Crystal; Symmetry; Method; net spin moment [μ_B/atom]
Fe₃Se₅S; P2/m; r2SCAN; 0.00
YKCs₂Br₆; Fm3̄m; r²SCAN+rVV10; 0.00
LiF; R3m; HSE06; 0.00
Cs2KBiF6; I4/m; r2SCAN; 0.00
VCuI₃; P6₃/m; r2SCAN; 0.00
TiZrRa₂O₆; Pmm2; r²SCANh; 0.00
CuMn2Ge2O6(OH)4; P21/c; r2SCAN; 0.00
Ta₃CeO₉; Ima2; r2SCAN; 0.00
Ca2BN2(N3); R-3m; r²SCAN+rVV10; 0.00
Ta₄LiC₅; I4/m; r2SCAN; 0.00
Al₈Ti; I4/mmm; PBE; 0.00
MgMn2Ni3Si3; Pnma; r2SCAN; 0.68
Nb₃HfB₄; Pmm2; r2SCAN; 0.00
Co₄YLa; R3m; r2SCAN; 0.00
CuFrCl₃; C222₁; r²SCAN+rVV10; 0.00
Sr2InCl3F2; I4/mmm; r2SCAN; 0.00